Computed values

Compound & Case & Method & Remark & Ga 2p XPS binding energy shift vs. the mean over Ga atoms in the defect-free film [eV] \\
\hline
low-density amorphous structure of InGaZnO₄ at 5.53 grams per cubic centimetre & Ga atom (neighbours O at 1.83, 1.85 and 1.87 Å; H at 1.60 Å; nearest metal Zn at 2.89 Å; 1.6 Å from the defect) at an O vacancy holding one H (charge +1; as H on metal; the missing O was bonded to 1 In and 2 Ga; nearest metals Ga at 1.7 Å, In at 2.2 Å, Ga at 2.5 Å, Zn at 3.0 Å and Ga at 3.5 Å) & LAK ΔSCF on r2SCAN geometries & not checked against measurements; a learned potential made the glass; without the cell's charged background, about 0.2 eV higher per unit of positive charge & 0.13 \\